First-principles data

At the r2SCAN meta-GGA level, ordered Ta₀.₈Nb₀.₂Ir [P4/mmm] shows a lattice constant a of 2.867 Å, a lattice constant c of 19.27 Å, a density of 18.65 g/cm³, a mean distance to the nearest neighbour of 2.792 Å and a shortest distance between two atoms of 2.782 Å.
At the DFT-LDA level, Hg-site In (InHg) in ordered Hg₀.₅Zn₀.₅O [I4̄2d] (sublattice concentration 1/8) (remark: doubtful: it includes the strain energy of another functional's geometry) shows a substitution energy of -2.97 eV.
At the r2SCAN meta-GGA level, indium bismuthide [P4/nmm] shows a density of states within about 0.2 eV of the Fermi level of 0.258 states/eV per atom and a mean Fermi velocity of 7.041 10⁵ m/s.
At the SevenNet-l3i5 (machine-learned potential) level, Ti₃FeRu₅Si₃ [Imm2] shows an energy of formation of -0.85 eV/atom.
According to GGA-PBEsol, NaMnSi₂O₆ [C2/c] has a largest spin moment on one atom of 3.317 μB.
At the r2SCAN meta-GGA level, Al₅N₂PSbAs [Cm] shows a density of states within about 0.4 eV of the Fermi level of 0.156 states/eV per atom.
According to GGA-PBEsol, Ta-site Nb (NbTa) (next to 7 Al, 5 Cu, 1 Ta and 3 W) in Ta₃WCu₄Al₄ [Cm] (sublattice concentration 1/9) has a density of states within about 0.4 eV of the Fermi level of 0.427 states/eV per atom.
According to MACE-MPA-0 (machine-learned potential), the (001) surface of LaNiSnSi [Cmcm] (6.5 Å film) has a surface energy of 0.86 J/m2.